At the r²SCAN level, an O atom (bonded to 2 In and 2 Zn; 3.36 Å from the defect) at interstitial H (charge +1; as a hydroxyl; nearest metals Zn at 2.4 Å, Zn at 2.5 Å, Zn at 2.7 Å, Zn at 2.8 Å and Ga at 3.1 Å) in amorphous 3:1:2 indium-gallium-zinc oxide (remark: such values missed their lab check; a learned potential made the glass; the sign means little, as η is near 1) shows a ¹⁷O quadrupolar coupling constant C_Q of 2.13 MHz and an asymmetry parameter η of the electric field gradient tensor of 0.97.
According to HSE06 on r2SCAN geometries, an O atom (bonded to 4 In; 2.97 Å from the defect) at an O vacancy holding one H (charge -1; as H on metal; the missing O was bonded to 2 In and 1 Ga; nearest metals Ga at 1.6 Å, In at 1.9 Å, In at 2.4 Å, In at 3.1 Å and Ga at 3.1 Å) in amorphous In-Ga oxide (In:Ga = 2:1) (remark: such values missed their lab check; a learned potential made the glass; metals trap two of the electrons, and in HSE06 such forms are almost never as stable as charge +1) has a ¹⁷O quadrupolar coupling constant C_Q of 2.57 MHz.
At the LAK on r2SCAN geometries level, an O atom (bonded to 4 Zn; 2.62 Å from the defect) at interstitial H (charge -1; as H on metal; nearest metals Zn at 1.6 Å, Zn at 1.6 Å, Zn at 2.6 Å, Zn at 2.7 Å and Zn at 2.9 Å) in amorphous indium zinc oxide with an atomic In:Zn ratio of 1:5 (remark: such values missed their lab check; a learned potential made the glass; the structure isn't a minimum in HSE06; usually not the lowest form at this charge; includes a lasting rearrangement of the glass) shows a ¹⁷O quadrupolar coupling constant C_Q of 2.57 MHz.
According to HSE06 on r2SCAN geometries, an O atom (bonded to 3 Ga; 3.69 Å from the defect) at interstitial H (charge +1; as a hydroxyl; nearest metals Ga at 2.3 Å, In at 2.8 Å, Ga at 3.0 Å, Zn at 3.1 Å and Ga at 3.2 Å) in amorphous 1:4:1 indium-gallium-zinc oxide (remark: such values missed their lab check; a learned potential made the glass; includes a lasting rearrangement of the glass) has a ¹⁷O quadrupolar coupling constant C_Q of 6.63 MHz.
According to LAK on r2SCAN geometries, an O atom (bonded to 4 In; 3.64 Å from the defect) at interstitial H (charge -1; as a hydroxyl; nearest metals In at 2.4 Å, In at 2.7 Å, In at 2.8 Å, Ga at 2.9 Å and In at 3.4 Å) in amorphous In-Ga-Zn oxide (In:Ga:Zn = 10:1:1) (remark: such values missed their lab check; a learned potential made the glass; the structure isn't a minimum in HSE06; it may ionize in a larger cell; metals trap two of the electrons, and in HSE06 such forms are almost never as stable as charge +1; includes a lasting rearrangement of the glass) has a ¹⁷O quadrupolar coupling constant C_Q of -3.31 MHz.
According to HSE06 on r2SCAN geometries, an O atom (bonded to 1 Ga and 2 Zn; 3.70 Å from the defect) at an O vacancy holding one H (charge +1; as H on metal; the missing O was bonded to 1 Ga and 3 Zn; nearest metals Zn at 2.0 Å, Zn at 2.0 Å, Ga at 2.1 Å, Zn at 2.1 Å and Ga at 3.2 Å) in amorphous gallium zinc oxide with an atomic Ga:Zn ratio of 1:1 (remark: such values missed their lab check; a learned potential made the glass) has a ¹⁷O quadrupolar coupling constant C_Q of 3.13 MHz.
At the LAK on r2SCAN geometries level, an O atom (bonded to 3 Ga; 2.96 Å from the defect) at an O vacancy holding two H (charge 0; as two H on metals; the missing O was bonded to 3 Ga; nearest metals Ga at 1.7 Å, Ga at 1.9 Å, Ga at 2.0 Å, Ga at 3.2 Å and Zn at 3.2 Å) in amorphous gallium zinc oxide with an atomic Ga:Zn ratio of 5:1 (remark: such values missed their lab check; a learned potential made the glass; includes a lasting rearrangement of the glass) shows a ¹⁷O quadrupolar coupling constant C_Q of 5.24 MHz.
At the HSE06 on r2SCAN geometries level, an O atom (bonded to 1 In and 2 Ga; to 1 In and 3 Ga without the defect; 2.74 Å from the defect) at interstitial H (charge +1; as a hydroxyl; nearest metals Ga at 2.5 Å, In at 2.6 Å, Ga at 2.6 Å, In at 2.7 Å and In at 2.9 Å) in amorphous indium gallium oxide with an atomic In:Ga ratio of 1:2 (remark: such values missed their lab check; a learned potential made the glass) shows a ¹⁷O quadrupolar coupling constant C_Q of 4.96 MHz.